DFT results

## CaCdSi (calcium cadmium silicide) (P6<sub>3</sub>/mmc, hexagonal)
PET-OMat-S (machine-learned potential) results
elastic modulus C<sub>44</sub>: 43.73 GPa
Poisson's ratio ν<sub>H</sub> in the Hill approximation: 0.179
polycrystalline longitudinal sound velocity: 4.832 km s⁻¹
polycrystalline shear wave velocity: 3.020 km s⁻¹
Debye temperature Θ<sub>D</sub> from the average sound velocity: 346.1 K

## Sr<sub>2</sub>AgAs (strontium silver arsenide) (R-3m, rhombohedral)
MACE-MPA-0 (machine-learned potential) results
elastic modulus C<sub>44</sub>: 12.06 GPa
Poisson's ratio ν<sub>H</sub> in the Hill approximation: 0.331
polycrystalline longitudinal sound velocity: 3.071 km s⁻¹
polycrystalline shear wave velocity: 1.543 km s⁻¹
Debye temperature Θ<sub>D</sub> from the average sound velocity: 158.8 K

## ordered Zr<sub>0.5</sub>Hf<sub>0.5</sub>Ru (P4/mmm, tetragonal)
PET-OMat-S (machine-learned potential) results
elastic modulus C<sub>44</sub>: 67.63 GPa
Poisson's ratio ν<sub>H</sub> in the Hill approximation: 0.296
polycrystalline longitudinal sound velocity: 5.193 km s⁻¹
polycrystalline shear wave velocity: 2.796 km s⁻¹
Debye temperature Θ<sub>D</sub> from the average sound velocity: 359.5 K

## AuCuGa<sub>2</sub>O<sub>4</sub> (gold copper gallium oxide) (P-6m2, hexagonal)
PET-MAD-S 1.6 (machine-learned potential) results
elastic modulus C<sub>44</sub>: 32.72 GPa
Poisson's ratio ν<sub>H</sub> in the Hill approximation: 0.334
polycrystalline longitudinal sound velocity: 5.445 km s⁻¹
polycrystalline shear wave velocity: 2.719 km s⁻¹
Debye temperature Θ<sub>D</sub> from the average sound velocity: 402.5 K